Calculated properties

Q: What does DFT (r2SCAN) give for MgAl2O4 (space group #227) (spinel, shear system (111)[11-2], other stress components relaxed)?
A: The separation of the magnesium–oxygen neighbours most extended by the load when sheared to 0% strain is 1.938 angstrom, the separation of the magnesium–oxygen neighbours most extended by the load when sheared to 1.4% strain is 1.941 angstrom, the separation of the magnesium–oxygen neighbours most extended by the load when sheared to 3.5% strain is 1.944 angstrom, the separation of the magnesium–oxygen neighbours most extended by the load when sheared to 7% strain is 1.950 angstrom, the separation of the magnesium–oxygen neighbours most extended by the load when sheared to 10.5% strain is 1.957 angstrom and the separation of the magnesium–oxygen neighbours most extended by the load when sheared to 14% strain is 1.964 angstrom.